DFT results

Task: estimate the DFT-HSE06 result for Y4TeSSe4 (space group Cm, monoclinic).
Answer: density 4.729 g/cm³, mean distance to the nearest neighbour 2.813 Å, lattice constant a 7.145 Å, lattice constant b 12.29 Å, lattice constant c 7.094 Å and β of the conventional cell 110.4 °

Q: What does r2SCAN+D3(BJ) give for Sb2AsTe2 (space group C2/m, monoclinic)?
A: The density is 6.274 g/cm³, the mean distance to the nearest neighbour is 2.722 Å, the lattice constant a is 11.81 Å, the lattice constant b is 4.173 Å, the lattice constant c is 13.57 Å and the β of the conventional cell is 114.7 °.

Task: estimate the DFT-r2SCAN result for BaCa2Ni3Sn3Ge6 (space group Fmm2, orthorhombic).
Answer: density 6.330 g/cm³, mean distance to the nearest neighbour 2.602 Å, lattice constant a 6.397 Å, lattice constant b 19.09 Å, lattice constant c 10.19 Å and mean distance from Ba to its 17 nearest neighbours 3.455 Å

Q: What does DFT-PBEsol give for Ba3Sr3Ir3Al2Ga (space group Cm, monoclinic)?
A: The density is 5.674 g/cm³, the mean distance to the nearest neighbour is 2.866 Å, the lattice constant a is 7.470 Å, the lattice constant b is 12.95 Å, the lattice constant c is 8.688 Å and the β of the conventional cell is 106.7 °.

Task: estimate the DFT-r2SCAN result for Cs2CuAgCrTe4 (space group Cm, monoclinic).
Answer: density 5.809 g/cm³, mean distance to the nearest neighbour 2.972 Å, lattice constant a 16.20 Å, lattice constant b 4.214 Å, lattice constant c 8.852 Å and β of the conventional cell 108.9 °

Q: What does DFT-HSE06 give for Fe4Sb4SeS3 (space group P1, triclinic)?
A: The density is 7.438 g/cm³, the mean distance to the nearest neighbour is 2.313 Å, the lattice constant a is 5.960 Å, the lattice constant b is 5.994 Å, the lattice constant c is 6.005 Å and the mean distance from Se to its 3 nearest neighbours is 2.297 Å.

Task: estimate the DFT-r2SCAN result for K4Si2As3P (space group Cm, monoclinic).
Answer: density 2.679 g/cm³, mean distance to the nearest neighbour 2.751 Å, lattice constant a 14.90 Å, lattice constant b 6.289 Å, lattice constant c 6.973 Å and β of the conventional cell 117.3 °

Task: estimate the DFT-r2SCAN result for In3Te2SeS (space group P-1, triclinic).
Answer: density 6.093 g/cm³, mean distance to the nearest neighbour 2.780 Å, lattice constant a 7.014 Å, lattice constant b 8.157 Å, lattice constant c 8.217 Å and mean distance from S to its 5 nearest neighbours 2.815 Å

Q: What does r2SCAN+D3(BJ) give for V3Se2 (space group I4/mmm)?
A: The density is 6.401 g/cm³, the mean distance to the nearest neighbour is 2.534 Å and the mean distance from Se to its 5 nearest neighbours is 2.535 Å.

Q: What does DFT-PBEsol give for Ga4Al2As3P3 (space group C2, monoclinic)?
A: The density is 4.201 g/cm³, the mean distance to the nearest neighbour is 2.385 Å, the lattice constant a is 5.558 Å, the lattice constant b is 16.65 Å, the lattice constant c is 5.557 Å and the β of the conventional cell is 90.00 °.

Q: What does DFT-r2SCAN give for Y6Mg3ZnGa2 (space group Cm, monoclinic)?
A: The density is 4.528 g/cm³, the mean distance to the nearest neighbour is 3.085 Å, the lattice constant a is 15.62 Å, the lattice constant b is 5.170 Å, the lattice constant c is 8.982 Å and the β of the conventional cell is 124.9 °.

Task: estimate the DFT-r2SCAN result for Ca4Ir4Ru3Au (space group P2/m).
Answer: density 10.97 g/cm³, mean distance to the nearest neighbour 2.764 Å, lattice constant a 5.337 Å, lattice constant b 5.419 Å, lattice constant c 7.490 Å and β of the conventional cell 92.93 °

Task: estimate the DFT-r2SCAN result for Ti6NiAg3Al2 (space group I4mm, tetragonal).
Answer: density 6.274 g/cm³, mean distance to the nearest neighbour 2.738 Å, lattice constant a 3.992 Å, lattice constant c 24.03 Å, mean distance from Ni to its 13 nearest neighbours 2.868 Å and mean distance from Ag to its 13 nearest neighbours 2.933 Å

Task: estimate the DFT-r2SCAN result for PdPt2AgO6 (space group Cmmm, orthorhombic).
Answer: density 9.924 g/cm³, mean distance to the nearest neighbour 2.034 Å, lattice constant a 7.229 Å, lattice constant b 10.34 Å, lattice constant c 3.135 Å and mean distance from Pt to its 4 nearest neighbours 2.022 Å

Q: What does DFT-r2SCAN give for MoW2Ge3Si3 (space group Amm2, orthorhombic)?
A: The density is 9.939 g/cm³, the mean distance to the nearest neighbour is 2.611 Å, the lattice constant a is 4.621 Å, the lattice constant b is 13.87 Å, the lattice constant c is 7.986 Å and the mean distance from W to its 10 nearest neighbours is 2.661 Å.

Q: What does DFT-HSE06 give for SnCd2HgS4 (space group I-4, tetragonal)?
A: The density is 5.049 g/cm³, the mean distance to the nearest neighbour is 2.589 Å, the lattice constant a is 6.063 Å, the lattice constant c is 12.03 Å, the mean distance from Hg to its 4 nearest neighbours is 2.586 Å and the mean distance from Cd to its 4 nearest neighbours is 2.562 Å.